Computed values

1. amorphous InGaZnO₄ (a-InGaZnO₄), O atom (bonded to 2 In and 1 Zn; 2.81 Å from the defect) at an O vacancy holding one H (charge -1; as H on metal; the missing O was bonded to 1 In, 1 Ga and 2 Zn; nearest metals Ga at 1.7 Å, Zn at 2.0 Å, Zn at 2.4 Å, In at 3.1 Å and Ga at 3.2 Å): LAK on r2SCAN geometries (remark: such values missed their lab check; a learned potential made the glass; it may ionize in a larger cell; metals trap two of the electrons, and in HSE06 such forms are almost never as stable as charge +1; the sign means little, as η is near 1) oxygen-17 quadrupolar coupling C_Q -5.05 MHz